DFT results

B2GP-PLYP-D3(BJ)//ωB97X-D3(BJ) run on gaseous ScCl3(NMe3), name: trichloro(trimethylamine)scandium (remark: not checked against measurements) finished: vertical ionisation energy (VIE) = 10.64 eV, adiabatic IP (cation fragments into a weakly bound complex) = 9.34 eV, electron affinity (adiabatic) = 0.26 eV, anion VDE = 0.95 eV
PBEsol on HSE06 geometries run on ferroelectric orthorhombic HfO2, zirconium-for-hafnium substitution next to an oxygen self-interstitial, charge +1, spin 1/2, about C1 symmetry, nucleus: O with 2 Hf at 2.06 to 2.10 Å and 1 Zr at 2.18 Å, 3.4 Å from the atom with the most spin (remark: this charge is never the stable one; the electron may be partly the host's own) finished: isotropic part of the ¹⁷O hyperfine tensor = -3.76 MHz, ¹⁷O anisotropic HFCC A_aniso (A∥ = A_iso + 2A_aniso) = -5.37 MHz, e²qQ/h for ¹⁷O = 1.60 MHz, atomic spin population (Voronoi partitioning) = 0.033 electrons